Simulation summary

crystal	case	method	remark	result
methyl-functionalized amorphous SiO₂ (model of SiOCH) with 2.8 Si-CH₃/nm² and 1.4 OH/nm²	(tert-butylimido)tris(dimethylamido)tantalum adsorbed on a full inhibitor layer of (dimethylamino)trimethylsilane (bound by SiMe3(NMe2) + H* → SiC3H9* + C2H7N; 0.7 per nm²), simulation cell cross-section 1.45 nm²	transition-state theory on optB88-vdW//r²SCAN+rVV10	not checked against measurements; one patch of a glass that a learned potential made; the slab may have a lower form; with estimated vibrations	Arrhenius Ea for molecular desorption at 250 °C 1.17 eV; log10 of the rate coefficient for molecular desorption in s⁻¹ at 150 °C 5.8; log10 of the rate coefficient for molecular desorption in s⁻¹ at 250 °C 8.5; log10 of the rate coefficient for molecular desorption in s⁻¹ at 350 °C 10.3
a-Si₃N₄ surface bearing 4.3 NH₂ groups and 4.3 NH groups per nm²	Mo(C6H6)2 adsorbed on a full inhibitor layer of acetic acid (bound by AcOH + NH2* → C2H3O2* + NH3; 4.3 per nm²), simulation cell cross-section 1.16 nm²	transition-state theory on optB88-vdW//r²SCAN+rVV10	not checked against measurements; a structure isn't fully relaxed; one patch of a glass that a learned potential made; the slab has a lower form; with estimated vibrations	Arrhenius Ea for molecular desorption at 250 °C 0.82 eV; log10 of the rate coefficient for molecular desorption in s⁻¹ at 150 °C 6.6; log10 of the rate coefficient for molecular desorption in s⁻¹ at 250 °C 8.5; log10 of the rate coefficient for molecular desorption in s⁻¹ at 350 °C 9.8
clean W(110)	Mo(C6H6)2 adsorbed, simulation cell cross-section 1.13 nm²	transition-state theory on rev-vdW-DF2//r²SCAN+rVV10	this method missed its lab check on desorption; a structure isn't fully relaxed; crowded by its periodic images; the adsorbed molecule has a nearly broken bond	Arrhenius Ea for molecular desorption at 250 °C 4.70 eV; log10 of the rate coefficient for molecular desorption in s⁻¹ at 150 °C -36.8; log10 of the rate coefficient for molecular desorption in s⁻¹ at 250 °C -26.0; log10 of the rate coefficient for molecular desorption in s⁻¹ at 350 °C -18.8; log10 of the rate coefficient for molecular desorption in s⁻¹ at 450 °C -13.6
amorphous Al₂O₃ with 7.2 OH per 100 Å² of surface	trimethoxy(phenyl)silane adsorbed, simulation cell cross-section 2.22 nm²	transition-state theory on HSE06-D3(BJ)//r²SCAN+rVV10	not checked against measurements; one patch of a glass that a learned potential made; the slab has a lower form	Arrhenius Ea for molecular desorption at 250 °C 1.58 eV; log10 of the rate coefficient for molecular desorption in s⁻¹ at 150 °C 2.1; log10 of the rate coefficient for molecular desorption in s⁻¹ at 250 °C 5.7; log10 of the rate coefficient for molecular desorption in s⁻¹ at 350 °C 8.1; log10 of the rate coefficient for molecular desorption in s⁻¹ at 450 °C 9.9
pristine TiN(100)	bis(ethylcyclopentadienyl)ruthenium adsorbed on a full inhibitor layer of acetic acid (bound by AcOH → C2H3O2* + ½ H2; 5.6 per nm²), less one molecule per cell,, simulation cell cross-section 1.78 nm²	transition-state theory on optB88-vdW//r²SCAN+rVV10	not checked against measurements; its electronic state is in doubt; with estimated vibrations	Arrhenius Ea for molecular desorption at 250 °C 1.36 eV; log10 of the rate coefficient for molecular desorption in s⁻¹ at 150 °C 2.0; log10 of the rate coefficient for molecular desorption in s⁻¹ at 250 °C 5.1; log10 of the rate coefficient for molecular desorption in s⁻¹ at 350 °C 7.2
clean Cu(111)	tricarbonyl(trimethylenemethane)ruthenium adsorbed on a full inhibitor layer of pivalic acid (bound by tBuCOOH → C5H9O2* + ½ H2; 3.4 per nm²), less one molecule per cell,, simulation cell cross-section 1.48 nm²	transition-state theory on optB88-vdW//r²SCAN+rVV10	not checked against measurements; the inhibitors move aside, over an unknown barrier; with estimated vibrations	Arrhenius Ea for molecular desorption at 250 °C 0.51 eV; log10 of the rate coefficient for molecular desorption in s⁻¹ at 150 °C 11.5; log10 of the rate coefficient for molecular desorption in s⁻¹ at 250 °C 12.7
clean Ru(0001)	RuO4 adsorbed on a full inhibitor layer of bis(dimethylamino)dimethylsilane (bound by SiMe2(NMe2)2 → SiC6H17N2* + ½ H2; 1.9 per nm²), less one molecule per cell,, simulation cell cross-section 1.57 nm²	transition-state theory on r²SCAN+rVV10	not checked against measurements; with estimated vibrations	Arrhenius Ea for molecular desorption at 250 °C 4.91 eV; log10 of the pre-exponential for desorption of the adsorbed molecule without reaction, in s⁻¹, at 250 °C 17.7; log10 of the rate coefficient for molecular desorption in s⁻¹ at 150 °C -40.8; log10 of the rate coefficient for molecular desorption in s⁻¹ at 250 °C -29.6; log10 of the rate coefficient for molecular desorption in s⁻¹ at 350 °C -22.0
bare C54-TiSi2(001)	MoCl5 adsorbed on a full inhibitor layer of aniline (bound by aniline → C6H6N* + H*; 4.5 per nm²), less one molecule per cell,, 1.57 nm² cell	transition-state theory on r²SCAN+rVV10	not checked against measurements; the slab has a lower form; with estimated vibrations	Arrhenius Ea for molecular desorption at 400 °C 2.24 eV; log10 of the pre-exponential for desorption of the adsorbed molecule without reaction, in s⁻¹, at 400 °C 19.4; log10 of the rate coefficient for molecular desorption in s⁻¹ at 250 °C -2.3; log10 of the rate coefficient for molecular desorption in s⁻¹ at 400 °C 2.6; log10 of the rate coefficient for molecular desorption in s⁻¹ at 550 °C 5.6
amorphous TiO2 with 4.1 OH per nm²	MoCl5 adsorbed on a full inhibitor layer of butanethiol (bound by BuSH + OH* → C4H9S* + H2O; 2.7 per nm²), less one molecule per cell,, 1.46 nm² cell	transition-state theory on HSE06-D3(BJ)//r²SCAN+rVV10	not checked against measurements; one patch of a glass that a learned potential made; with estimated vibrations	Arrhenius Ea for molecular desorption at 400 °C 1.88 eV; log10 of the rate coefficient for molecular desorption in s⁻¹ at 250 °C 0.4; log10 of the rate coefficient for molecular desorption in s⁻¹ at 400 °C 4.5; log10 of the rate coefficient for molecular desorption in s⁻¹ at 550 °C 7.1
Cu2O(100) with 5.6 bridging OH per nm² (a model of copper's native oxide)	WF6 adsorbed, 1.43 nm² cell	transition-state theory on optB88-vdW//r²SCAN+rVV10	not checked against measurements	Arrhenius Ea for molecular desorption at 250 °C 0.51 eV; log10 of the rate coefficient for molecular desorption in s⁻¹ at 150 °C 10.8; log10 of the rate coefficient for molecular desorption in s⁻¹ at 250 °C 12.0; log10 of the rate coefficient for molecular desorption in s⁻¹ at 350 °C 12.8
bare Mo(110)	MoO2Cl2 adsorbed on a full inhibitor layer of HCOOH (bound by HCOOH → CHO2* + ½ H2; 7.2 per nm²), 1.54 nm² cell	transition-state theory on r²SCAN+rVV10	not checked against measurements; the adsorbed precursor is ionized, so this holds only at about one per cell; with estimated vibrations	Arrhenius Ea for molecular desorption at 400 °C 0.61 eV; log10 of the pre-exponential for desorption of the adsorbed molecule without reaction, in s⁻¹, at 400 °C 16.4; log10 of the rate coefficient for molecular desorption in s⁻¹ at 250 °C 10.5; log10 of the rate coefficient for molecular desorption in s⁻¹ at 400 °C 11.9; log10 of the rate coefficient for molecular desorption in s⁻¹ at 550 °C 12.7
amorphous WO3 with 4.1 OH per nm² (a model of tungsten's native oxide)	MoCl5 adsorbed, 1.46 nm² cell	transition-state theory on optB88-vdW//r²SCAN+rVV10	not checked against measurements; one patch of a glass that a learned potential made	Arrhenius Ea for molecular desorption at 250 °C 1.34 eV; log10 of the rate coefficient for molecular desorption in s⁻¹ at 150 °C 2.2; log10 of the rate coefficient for molecular desorption in s⁻¹ at 250 °C 5.3; log10 of the rate coefficient for molecular desorption in s⁻¹ at 350 °C 7.3; log10 of the rate coefficient for molecular desorption in s⁻¹ at 450 °C 8.8
amorphous HfO₂ with 6.7 OH per 100 Å² of surface	H2O adsorbed on a full inhibitor layer of hexamethyldisilazane (bound by SiMe3(NHSiMe3) + H* → SiC3H9* + SiC3H11N; 2.5 per nm²), simulation cell cross-section 1.19 nm²	transition-state theory on optB88-vdW//r²SCAN+rVV10	r2SCAN+rVV10 missed its lab check on layers' densities and losses; one patch of a glass that a learned potential made	Arrhenius Ea for molecular desorption at 250 °C 0.84 eV; log10 of the rate coefficient for molecular desorption in s⁻¹ at 150 °C 6.5; log10 of the rate coefficient for molecular desorption in s⁻¹ at 250 °C 8.4; log10 of the rate coefficient for molecular desorption in s⁻¹ at 350 °C 9.7; log10 of the rate coefficient for molecular desorption in s⁻¹ at 450 °C 10.6